Computed values

| Crystal | Symmetry | Case | Theory | Remark | Volume [Å³/atom] |
|---|---|---|---|---|---|
| rhombohedral InB4N5 | No. 160 | - | SevenNet-0 (machine-learned potential) | doubtful: it relaxed to a cell whose proportions differ from the given one's by over 8% | 7 |
| Li2ZnSnS4 | I-42m | - | DFT-PBE | - | 22 |
| rhombohedral Pb5Sn2S5Se2 | No. 160 | - | DFT-PBE | - | 27 |
| α-magnesium bismuthide | - | - | PET-OMat-S+D3(BJ) (machine-learned potential) | - | 27 |
| TiSi2O6 | C2 | +1% biaxial strain in the (100) plane | PET-OMAD-S (machine-learned potential) | - | 15 |
| rhombohedral In4Al3P3As4 | No. 160 | - | PET-OMat-S (machine-learned potential) | - | 26 |
| rock-salt GeC | Fm-3m | - | PET-MAD-S 1.6 (machine-learned potential) | - | 10 |
| monoclinic ruthenium manganese oxide (RuMn3O8) | No. 6 | -0.8% axial strain in the [100] direction | MACE-MPA-0 (machine-learned potential) | not the ground state | 11 |
| monoclinic ordered MoS0.25Se1.75 | No. 8 | +1.6% axial strain in the [010] direction | PBE+D3(BJ) | - | 20 |
| orthorhombic ordered W0.5Mo0.5 | No. 65 | +1% axial strain in the [001] direction | DFT-PBE | - | 16 |
| hexagonal YSc intermetallic | No. 187 | -1.2% isotropic strain within the (0001) plane | DFT-PBE | - | 28 |
| orthorhombic ordered Ge0.5Si0.5O2 | No. 65 | -3% isotropic strain within the (001) plane | DFT-PBEsol | - | 8 |